- CuIrBa$_6$ (space group R-3), 193Ir Mössbauer effect: r2SCAN meta-GGA isomer shift against Ir metal (Ir) 3.16 mm/s, quadrupole splitting (Ir) -0.04 mm/s, field gradient Vzz (Ir) -0.29 ×10²¹ V/m², field gradient's asymmetry (Ir) 0.00
- IrPdFeO$_6$ (space group P-31c), 193Ir Mössbauer effect: r2SCAN meta-GGA isomer shift against Ir metal (Ir) 0.09 mm/s, quadrupole splitting (Ir) 1.93 mm/s, field gradient Vzz (Ir) 12.5 ×10²¹ V/m², field gradient's asymmetry (Ir) 0.00
- ErIrGe (space group Pnma), 193Ir Mössbauer spectrum: r2SCAN meta-GGA isomer shift against Ir metal (Ir) -0.01 mm/s, quadrupole splitting (Ir) 2.46 mm/s, field gradient Vzz (Ir) 13.9 ×10²¹ V/m², field gradient's asymmetry (Ir) 0.96
- Ba2IrGa (space group R3m), 193Ir Mössbauer spectrum: r2SCAN+rVV10 isomer shift against Ir metal (Ir) 1.21 mm/s, quadrupole splitting (Ir) 3.36 mm/s, field gradient Vzz (Ir) 21.8 ×10²¹ V/m², field gradient's asymmetry (Ir) 0.00